Calculated properties

baddeleyite-type HfO<sub>2</sub>, carbon–vacancy complex (CO–VO), 4-fold Hf-coordinated O site (mean distance 2.20 Å) and 3-fold Hf-coordinated O site (mean distance 2.08 Å), total magnetic moment 1 μB for q = -1 and 0 μB for q = -2, metastable configuration for q = -2
functional: DD-r2SCAN
remark: such values missed their lab check
vertical emission energy if radiative (electron capture at charge -1): 0.15 eV
vertical photoionization energy (electron release from charge -2): 2.09 eV

a rearranged form of bare C54-TiSi2(001), after adsorbing 0.6 F per nm², 1.57 nm² cell
functional: r2SCAN+rVV10
remark: a rebuilt layer, which a real surface needn't reach
work function: 4.54 eV
change in work function from the unmodified surface: 0.04 eV

hydrolysis of the Ge–Si bond in the SiGe cluster model Ge(SiH<sub>3</sub>)(OH)<sub>2</sub>-SiH<sub>3</sub> by H2O in aqueous solution, associative pathway in pure water, 4 extra explicit H2O
functional: ωB97M-V/SMD//B3LYP-D4
remark: this method missed its lab check; the change with temperature is unreliable; ωB97M-V's barriers for Ge and SiGe are far above those from measured etch rates
Gibbs energy barrier at 80 °C (largest rise from the reactants or any minimum reached first): 168.5 kJ/mol
log10 of the Eyring rate per bond in s⁻¹ (80 °C, in pure water): -12.0
Gibbs energy barrier at 160 °C (largest rise from the reactants or any minimum reached first): 185.0 kJ/mol
log10 of the Eyring rate per bond in s⁻¹ (160 °C, in pure water): -9.4

stack of two identically oriented WSi<sub>2</sub>N<sub>4</sub> monolayers in the AbBcBbA BcCaCcB arrangement, P<sub>⊥</sub> = 4 GPa, sites bottom → top, anions uppercase
functional: DFT-LDA
remark: not checked against measurements
interlayer spacing between the facing atomic planes: 2.687 Å
electrostatic potential step (vacuum above minus below): 287.5 mV
interlayer shear mode of rigid layers: 22.3 cm-1
interlayer breathing mode of rigid layers: 41.5 cm-1
mean electrostatic potential at the upper layer's atoms minus the lower's: 279.7 mV

clean Al(111), Cl atom (bonded to 2 Al of the surface) of reacted ClF3 (split into Cl (on Al) and 3 × F (on Al)), θ = 0.91 nm⁻²
functional: PBEsol ΔSCF on r2SCAN+rVV10 geometries
remark: not checked against measurements; other products may be lower
core-level Cl 2p3/2 binding-energy shift (relative to Cl bonded to 3 F in gaseous ClF3, after adding the adsorbate-free surface's work function): -9.17 eV

a-HfO<sub>2</sub>/a-InGaZnO<sub>4</sub> stack, O atom (bonded to 1 Si at 1.66 Å, 1 Ga at 1.89 Å and 1 Zn at 1.99 Å; bonded to the added Si; 4.6 Å into the amorphous InGaZnO4 from the interface) at Si on Ga's site with added H (charge +2; 2.6 Å into the amorphous InGaZnO4 from the interface) in a stack
functional: PBEsol ΔSCF on HSE06 geometries
remark: atoms' shifts narrowly missed their lab check; one small model of the interface; includes a wider rearrangement of the stack
core-level O 1s binding-energy shift (relative to the same atom without the defect): 1.66 eV
initial-state part of the O 1s shift (relative to the same atom without the defect): 1.05 eV
final-state (screening) part of the O 1s shift (relative to the same atom without the defect): 0.61 eV

clean m-ZrO<sub>2</sub>(-111), N atom (bonded to 2 C and Si, and to Zr of the surface; one of 2 alike) of intact adsorbed SiH(NMe2)3, θ = 0.75 nm⁻²
functional: PBEsol ΔSCF on r2SCAN+rVV10 geometries
remark: not checked against measurements
core-level N 1s binding-energy shift (relative to N bonded to 2 C and Si in gaseous SiH(NMe2)3): -0.80 eV

polar orthorhombic (Pca21) HfO<sub>2</sub> with Mg on 6.25% of the cation sites and W on 6.25% of the cation sites, zero stress, single Hf<sub>28</sub>Mg<sub>2</sub>W<sub>2</sub>O<sub>64</sub> SQS, homogeneous polarization switching via Pbcm, O ions crossing the cation planes
functional: r2SCAN+rVV10
mean travel of the anions relative to the cations: 0.705 Å
effective charge of an anion over its travel: -2.01 e

low-density non-crystalline InGaZnO<sub>4</sub> (mass density 5.24 g/cm³), O atom (of a hydroxyl; neighbours Zn at 2.03 Å (which has 4 O), Zn at 2.08 Å (4 O), Zn at 2.10 Å (4 O); H at 0.966 Å; 0.97 Å from the defect) at interstitial H (charge +1; as a hydroxyl; nearest metals Zn at 2.7 Å, Zn at 2.7 Å, Zn at 2.7 Å, Zn at 3.5 Å and In at 3.8 Å), 1 eV smearing, energy calibration from the experimental ZnO peak position
functional: r2SCAN with a full core hole
remark: not checked against measurements; a learned potential made the glass
peak cross-section of the O K-edge absorption (1st of 3 peaks): 1.73 Mb
peak cross-section of the O K-edge absorption (2nd of 3 peaks): 0.53 Mb
peak cross-section of the O K-edge absorption (3rd of 3 peaks): 0.50 Mb

orthorhombic Ta<sub>2</sub>Bi<sub>2</sub>SrO<sub>9</sub> (Cmc2<sub>1</sub>), cobalt interstitial (Co<sub>i</sub>)
functional: r2SCAN meta-GGA
remark: this charge state isn't settled
Bader charge of the Co atom (defect charge +2): 1.20 e

free-standing θ-Al<sub>2</sub>O<sub>3</sub>(001) slab (C2/m) with 6 cation layers, Miller indices referred to a 11.8 × 2.9 × 5.6 Å cell, 2×1 surface cell, 1 H<sub>2</sub>O adsorbed per 34 Å² cell on each surface
functional: LDA on r2SCAN+rVV10 geometries
remark: the same calculation in r2SCAN+rVV10 missed its lab check
energy change from the bare film (per H2O taken up, negative if favorable): -3.198 eV

(2×2)-O/Ru(0001), 0.25 ML in hcp hollow sites, band of the antisymmetric deformation of CH3 bonded to Al and Ru (the higher in wavenumber of 2 such; one mode per cell) at the reacting site after the step AlMe3 → AlMe2* + Me*, slab model with a cell area of 1.0 nm²
functional: DFT (PBEsol)
remark: not checked against measurements; the product may have lower forms
infrared intensity (per cell, field normal to the surface): 0.0 km/mol

amorphous phase of GeS<sub>2</sub>, reaction Ge-S + NH3 → Ge-NH2 + H-S of one molecule with one Ge-S bond, for one 2.23 Å bond taken as typical, leaving S linking 2 Ge at 109°, attacked Ge 4-fold coordinated by S, before uptake of the gas molecule
functional: r2SCAN+rVV10
remark: a learned potential made the glass
Bader charge of the attacked Ge: 1.39 e
Bader charge of the leaving S: -0.69 e

reaction H2* → 2 H* on Al-terminated RuAl(100) precovered with 7.4 CH3 per nm², periodic surface cell of 1.07 square nanometres
functional: harmonic transition-state theory on optB88-vdW//rev-vdW-DF2
remark: the same calculation in rev-vdW-DF2 missed its lab check on clean surfaces' barriers
log10 of the backward rate constant in s⁻¹ (300 °C, per site at unit coverages): -1.0
log10 of the reaction probability per collision from the gas (300 °C, if the layer doesn't block it): -10.7

oxidation of the Si–Sn bond in the SiGeSn cluster model SiH<sub>2</sub>(OH)-SnH<sub>3</sub> by H<sub>2</sub>O<sub>2</sub> in aqueous solution, multistep oxidation in 1 M etchant with 3 extra explicit solvent waters
functional: ωB97M-V/C-PCM//B3LYP-D4
remark: this method missed its lab check; in ωB97M-V/SMD it lies below a neighboring minimum, so is no barrier from that side
Gibbs energy of the first transition state relative to the separated reactants (Si-O forms and 2 H transfers, 25 °C): 73.9 kJ/mol
Gibbs energy of the second transition state relative to the separated reactants (2 H transfers, 25 °C): 72.6 kJ/mol

reaction Ti(N(CH3)2)4(g) + 7 AlH3(N(CH3)3)(g) → Al3Ti(s) + 4 AlH2(N(CH3)2)(g) + 7 N(CH3)3(g) + 13/2 H2(g)
functional: ωB97M-V with measured sublimation enthalpies and rev-vdW-DF2's formation energy of the solid
remark: this method missed its lab check
reaction enthalpy at 298 K: 1.96 eV

bare TiN(100), C atom (in C2H6N; bonded to 3 H and N; one of 2 alike) of the adsorbed product of the step Hf(NMe2)4 → Hf(NMe2)3* + NMe2*, coverage 0.86 per nm²
functional: RPBE ΔSCF on r2SCAN+rVV10 geometries
remark: not checked against measurements; the program warned about the relaxation's electronic state; the product may have lower forms; the hole is probably overscreened in this small cell
core-level C 1s binding-energy shift (relative to C bonded to 3 H and N in gaseous Hf(NMe2)4, a mean over 8 such atoms, after adding the adsorbate-free surface's work function): -2.11 eV

trigonal Al<sub>3</sub>Ni<sub>2</sub> (P-3m1), vacancy-mediated migration of rhodium, replacing nickel, with a nickel-site vacancy as its partner
functional: r2SCAN meta-GGA
Bader charge of Rh (at the transition state): -2.26 e
magnetic moment of Rh (at the transition state): 0 μB
relaxation volume (at the transition state): 7.4 Å³
shortest Rh-Al distance (at the transition state): 2.28 Å

amorphous InZnO_x (In/Zn = 1/1), In atom (bonded to 6 O; 3.55 Å from the defect) at an O vacancy (charge +2; the missing O was bonded to 2 In and 2 Zn; nearest metals In at 2.4 Å, In at 2.7 Å, Zn at 2.7 Å, Zn at 2.7 Å and Zn at 2.7 Å)
functional: LAK on r2SCAN geometries
remark: such values missed their lab check, which had only other elements; a learned potential made the glass
quadrupole coupling C_Q of ¹¹⁵In: -203 MHz

wurtzite BeO (P63mc), Gd on Be's site
functional: r2SCAN with HSE06 band edges
remark: the carriers may be the host's own; this method missed its lab check
highest stable charge: 1 e

cubic In<sub>2</sub>O<sub>3</sub>, substitutional cadmium impurity at the indium site (CdIn), on In bonded to 6 O at 2.19 Å on average, magnetization 2 μB per cell at charge +1 and 1 μB per cell at charge 0
functional: DD-r2SCAN
remark: the same atoms are lower as another defect; the host also self-traps holes; such values missed their lab check
vertical emission energy if radiative (hole capture at charge 0): 0.20 eV
vertical photoionization energy (hole release from charge +1): 2.00 eV

amorphous InGaO_x (In/Ga = 1/5), In atom (bonded to 6 O; 3.98 Å from the defect) at an O vacancy holding two H (charge +2; as one H on metal and a hydroxyl; the missing O was bonded to 1 In and 2 Ga; nearest metals Ga at 1.8 Å, Ga at 1.9 Å, In at 2.5 Å, Ga at 3.2 Å and Ga at 3.6 Å)
functional: r2SCAN meta-GGA
remark: not checked against measurements; a learned potential made the glass; without the cell's charged background, about 0.2 eV higher per unit of positive charge; with the core hole its sign may differ
initial-state In 1s binding-energy shift (relative to its element's mean in the defect-free film): 0.39 eV
initial-state In 1s binding-energy shift (relative to the same atom without the defect): 0.22 eV

loss of one H atom from adsorbed SiH(CH<sub>3</sub>)<sub>3</sub> to the Mo(110) surface, leaving Si(CH<sub>3</sub>)<sub>3</sub>* and H*, at a fluorine precoverage of 10.7 atoms per nm², periodic surface cell of 1.12 square nanometres
functional: rev-vdW-DF2
remark: the layer has a lower arrangement that the search missed; the layer rearranges into a higher form than its reference, and a lower one may exist
Si-H distance in the transition state (breaking bond): 2.02 Å
magnitude of the transition state's imaginary frequency (rigid slab): 152 cm-1
net Bader charge on the adsorbate in the transition state: -0.01 e
zero-point correction to the forward barrier: -0.04 eV

gas-phase dissociative ionization e⁻ + AgCl(PMe3) → AgCl + PMe3⁺ + 2 e⁻
functional: CCSD(T)//ωB97X-D3(BJ)
remark: not checked against measurements
thermochemical threshold energy at 0 K: 9.78 eV

NH<sub>2</sub> on an amorphous Ta<sub>2</sub>O<sub>5</sub> film surface with [OH] = 4.7 nm⁻², coverage 0.79 per nm², reacted: NH4 (with H2 from the surface, unbound)
functional: ωB97M-V//r2SCAN+rVV10
remark: not checked against measurements; one small patch, and a learned potential made the glass; the surface is metastable, as it has a lower form; other products may be lower
reactive adsorption energy from the gas (negative if exothermic): -0.60 eV

the aqueous cleavage of the Zr-O bond of Zr(OH)3-OZr(OH)3 (a cluster model of ZrO2) by H3PO4, 6 further explicit waters, etchant at 1 mol/L, a path on which the metal first binds the new group
functional: ωB97M-V/C-PCM//B3LYP-D4
remark: this method missed its lab check; the metal has fewer neighbors than in many solids, so may react far more easily than its film; the metal may hold too few waters; ωB97M-V's barriers on metals are below measured ones; forms with a further bridge, which can be much lower, were left out
Gibbs energy barrier at 25 °C (largest rise from the reactants or any minimum reached first, even off the path): 83.0 kJ/mol
log10 of the Eyring rate per bond in s⁻¹ (25 °C, 1 mol/L of etchant): -1.7

amorphous SiO<sub>2</sub> with a surface OH density of 4.1 nm⁻², reaction O-H* + O-Zr(NEt2)3* → (O)2Zr(NEt2)2* + HNEt2 (later ligand exchange; following O-H* + Zr(NEt2)4 → O-Zr(NEt2)3* + HNEt2; the grafted Zr is bonded to one O of the surface), computational cell spanning 1.45 nm^2
functional: HSE06-D3(BJ)//r2SCAN+rVV10 with a ωB97M-V cluster correction
remark: r2SCAN+rVV10 missed its lab check on barriers; may be largely strain; one patch of a glass that a learned potential made
activation barrier: 0.20 eV
reverse barrier (from the adsorbed products): 0.85 eV
overall barrier (largest rise from any state to a later one, desorption included): 0.50 eV

post-reaction adduct of the vapor-phase protonolysis Ti(N(CH<sub>3</sub>)<sub>2</sub>)4 + HI → Ti(N(CH<sub>3</sub>)<sub>2</sub>)3I + HN(CH<sub>3</sub>)<sub>2</sub>, 2S+1 = 1
functional: ωB97X-D3(BJ)
H-N distance (bond that the reaction forms): 1.02 Å
H-N Mayer bond order (bond that the reaction forms): 0.94

β-Ga<sub>2</sub>O<sub>3</sub>, lithium–titanium complex (LiGa–TiGa), charge +1, spin 1, on the Ga site with 4 O at a mean 1.84 Å and the Ga site with 6 O at a mean 2.00 Å, about C1 symmetry, nucleus: O with 2 Ga at 1.89 to 2.01 Å and 1 Li at 1.95 Å, 3.06 Å from the atom with the most spin
functional: r2SCAN on HSE06 geometries
quadrupole coupling eQVzz/h of ¹⁷O: -10.3 MHz
net spin on the atom (in its Voronoi cell): 0.727 electrons

amorphous phase of In-Ga-Zn-O with 2:1:3 cation stoichiometry, Zn atom (bonded to 4 O at 1.92 to 2.04 Å), non-defective cell, melt-quench realization 6
functional: LAK on r2SCAN geometries
remark: such values missed their lab check; a learned potential made the glass
quadrupole coupling C_Q of ⁶⁷Zn: -17.2 MHz

SiO2 on the polar faces of 4H-SiC (model 4), C atom (bonded to 1 H at 1.07 Å and 3 Si at 1.82 to 1.85 Å; bonded to the added H; 1.5 Å into the 4H-SiC from the interface at the Si face (0001) of 4H-SiC) at a regular C-C bond with added 2 H (charge 0; 0.6 Å into the 4H-SiC from the interface at the Si face (0001) of 4H-SiC) in a stack
functional: PBEsol ΔSCF on HSE06 geometries
remark: atoms' shifts narrowly missed their lab check; one small model of the interface; the named bond stays whole, and another breaks
core-level C 1s binding-energy shift (relative to the mean line inside the 4H-SiC without the defect): -0.37 eV
initial-state part of the C 1s shift (relative to the mean line inside the 4H-SiC without the defect): -0.85 eV
final-state (screening) part of the C 1s shift (relative to the mean line inside the 4H-SiC without the defect): 0.48 eV

gaseous AlH2(OtBu), name: (tert-butoxo)dihydridoaluminium
functional: binary-encounter-Bethe (BEB) theory on Hartree-Fock orbitals with an ωB97M-V threshold
remark: this method missed its lab check
peak total electron-impact ionization cross section: 15.3 Å²